DFT results

Q: What does PBE0-D3(BJ)/SMD//B3LYP-D4 give for the rupture of the Si–N linkage upon OH⁻ attack on Si(OH)3–NHSiF3 (a molecular model of silicon nitride) in aqueous media (3 further explicit waters, etchant at 1 mol/L, associative path) (remark: this method missed its lab check; no saddle was found, so a constrained structure stands in for it)?
A: The ΔG‡(TS2) with respect to the separated reactants for Si–N bond scission at 25 °C is 41.9 kJ/mol.